According to HSE06 ΔSCF on r2SCAN geometries, the amorphous phase of In-Ga-Zn-O with 5:1:3 cation stoichiometry (pristine structure from quench run 1) (remark: such values missed their lab check; a learned potential made the glass) has a change in the average core-level separation E_b(O 1s) − E_b(In 3d) compared with the In2O3 crystal of -0.09 eV, a change in the average O 1s − Ga 2p binding energy difference relative to crystalline β-Ga2O3 of -0.62 eV and a change in the average core-level separation E_b(O 1s) − E_b(Zn 2p) compared with the ZnO crystal of -0.51 eV. According to r2SCAN + Boltzmann transport, tetragonal Ta3Be2 [P4/mbm] (remark: this method missed its lab check; the phonons aren't converged; the mean free path is too short for Boltzmann transport to be reliable) has an a-axis phonon-limited resistivity at 373 K of 49.1 uOhm cm, a ρ_ph along the c axis at 373 K of 27.8 uOhm cm and an orientationally averaged phonon-limited resistivity at 373 K of 39.1 uOhm cm. At the HSE level, La-doped wurtzite AlN with La on 25% of cation sites (no applied stress, one SQS realization with cell contents Al36La12N48, uniformly poled (one domain)) (remark: not checked against measurements) shows a piezoelectric coefficient e33 of 1.12 C/m2, a piezoelectric coefficient e31 of -0.70 C/m2, a piezoelectric coefficient e15 of -0.59 C/m2 and a piezoelectric stress constant e31,f of a clamped thin film of -1.11 C/m2. According to r²SCAN, an In atom (bonded to 4 O; 3.77 Å from the defect) at an O vacancy holding one H (charge +1; as H on metal; the missing O was bonded to 3 In; nearest metals In at 2.2 Å, In at 2.2 Å, In at 2.3 Å, In at 3.8 Å and In at 3.8 Å) in amorphous In2O3 (remark: such values missed their lab check, which had only other elements; a learned potential made the glass) has a C_Q(¹¹⁵In) of -241 MHz and an EFG tensor asymmetry of 0.56. According to transition-state theory on HSE06-D3(BJ)//r2SCAN+rVV10, the reaction Al-O-H* + HfCl4 → Al-O-HfCl3* + HCl (next cycle's ligand exchange; following O-H* + AlMe3 → O-AlMe2* + CH4 and then O-AlMe2* + H2O → O-AlMe(OH)* + CH4 and then O-AlMe(OH)* + H2O → O-Al(OH)2* + CH4; the grafted Al is bonded to one O and one OH of the surface) on alpha-cristobalite SiO2 (101) surface, single silanol coverage 4.9 /nm² (slab model with a 1.63 nm² lateral cell) (remark: r2SCAN+rVV10 missed its lab check on barriers; the products lie above the transition state) has a base-10 logarithm of the rate constant (s⁻¹) at 100 °C, with the adsorbed state as the initial state of -0.5, a base-10 logarithm of the rate constant (s⁻¹) at 200 °C, with the adsorbed state as the initial state of 2.4, a base-10 logarithm of the rate constant (s⁻¹) at 300 °C, with the adsorbed state as the initial state of 4.4 and a base-10 logarithm of the rate constant (s⁻¹) at 400 °C, with the adsorbed state as the initial state of 5.7. According to r²SCAN, tetragonal (P42/nmc) ZrO2 with Gd on 12.5% of the cation sites, Ti on 6.25% of the cation sites and compensating vacancies on 3.12% of the O sites (stress-free, one quasi-random Zr26Gd4Ti2O62 cell) (remark: the same calculation in r2SCAN+rVV10 missed its lab check; the tetragonal cell is distorted, and is tetragonal only on average; the cell is held, and may deform if free) has an orientationally averaged static dielectric constant, clamped cell of 39.6, a smallest principal value of ε_r^S (static) of 29.0, an intermediate principal component of the static permittivity tensor (clamped) of 40.9 and a maximum principal value of the clamped static dielectric tensor (constant strain) of 48.8. According to RPBE//rev-vdW-DF2, the reaction MoO2Cl2* + Si* → MoO2Cl* + SiCl* on Si-terminated tetragonal MoSi2(112) precovered with 12.1 O per nm² (slab area 1.24 × 10⁻¹⁴ cm² per cell) (remark: this method puts whole depositions too far uphill; the surface itself rearranges; an adsorbed state may be short-lived; it may split as it lands; the layer rearranges into a higher form than its reference, and a lower one may exist; the layer rearranges into a lower form than its reference; the layer has a lower arrangement that the search missed; may include a further rebuilding of the surface) has a reaction energy with each species adsorbed separately of 1.18 eV. According to r2SCAN ΔSCF on r2SCAN+rVV10 geometries, a surface O atom (bonded to Ga and In, and to Al of the adsorbate; 0.4 Å below the adsorbate-free surface's top heavy atom; one of 2 alike) beside the adsorbed product of the step O-H* + O-AlMe2* → (O)2AlMe* + CH4 (earlier: AlMe3 monomer binds at O-H and loses Me as CH4) on amorphous InGaZnO4 with a surface OH density of 6.9 nm⁻² (surface concentration Γ = 0.86 nm⁻²) (remark: its lab check passed, but had no case like this; one small patch, and a learned potential made the glass; the surface is metastable, as it has a lower form; the product may have lower forms) has an O 1s core-level binding energy (CLBE, from the surface's pre-adsorption vacuum level, aligned to one measured peak) of 535.38 eV, a ΔBE(O 1s) vs. the substrate peak of 0.83 eV, an initial-state O 1s chemical shift referenced to the substrate signal of 0.22 eV and a final-state component of the O 1s CLS (referenced to the substrate line) of 0.61 eV.